DFT results

Task: estimate the MACE-MPA-0 (machine-learned potential) result for orthorhombic B2PN (space group Amm2, #38) (remark: doubtful: it includes the strain energy of another functional's geometry).
Answer: energy of mixing from BN and BP in the Fmm2 structure 454.6 meV/atom